ScTi3 (space group P6_3/mmc, no. 194), neutral titanium monovacancy, 24-atom cell, Ti-rich by PET-MAD-S 1.6 (machine-learned potential) -> defect formation energy 1.64 eV
ordered Mg0.8Zn0.2S0.2Se0.8 (space group P1, no. 1) by GGA-PBEsol -> hole effective mass mh* harmonically averaged over directions 0.474 mₑ, arithmetic mean of the Voigt and Reuss shear moduli 17.50 GPa, Hill-averaged Young's modulus 47.30 GPa, maximum phonon frequency at Γ (simulation cell) 324.8 cm-1, alloy formation enthalpy from the I-4 parent compounds Zn5SSe4 and Mg5SSe4 8.125 meV/atom, Voigt-Reuss-Hill Poisson ratio ν_VRH 0.351